{"formula": "InGaZnO₄ in a low-density amorphous state at 4.75 g/cm³", "case": "O atom (bonded to 1 Ga and 2 Zn; 2.88 Å from the defect) at an O vacancy holding one H (charge +1; as H on metal; the missing O was bonded to 2 In and 1 Ga; nearest metals Ga at 1.7 Å, In at 2.0 Å, In at 2.4 Å, Ga at 3.3 Å and Zn at 3.8 Å)", "xc": "LAK on r2SCAN geometries", "remark": "such values missed their lab check; a learned potential made the glass", "electric quadrupole coupling constant C_Q of the O-17 nucleus [MHz]": 4.34}